DFT results

1. Ni5Ba6O15 (space group R32), neutral Ba vacancy (VBa) (8-fold site), calculated in a cell of 26 atoms: evGW0@r²SCAN computed max. energy gap near E_F 2.154 eV, computed HOMO-LUMO gap 2.154 eV